DFT results

diamond (carbon), substitutional S impurity paired with a substitutional S impurity, charge 0, C2h but nearly D3d symmetry; PBEsol at r²SCAN's lattice; bond length S-S (at the defect) 1.649 Å